Calculated properties

| Crystal | Method | Remark | Lowest hopping diffusion barrier [eV] | E_exch, barrier for swapping with a top-layer atom [eV] |
|---|---|---|---|---|
| one Ir adatom on strained Cu(100) (ε_xx = ε_yy = +3%) | RPBE | not checked against measurements | 1.152 | 0.332 |